Computed values

| crystal | space group | system | method | remark | ionization potential (semilocal DFT) [eV] | E_vac − E_CBM (semilocal DFT) [eV] |
|---|---|---|---|---|---|---|
| orthorhombic CuAlTeS | I2_12_12_1 | (011)-oriented surface, against: CdTe | r²SCAN+rVV10 | from the mean of two faces 0.6 eV apart | 5.32 | 4.17 |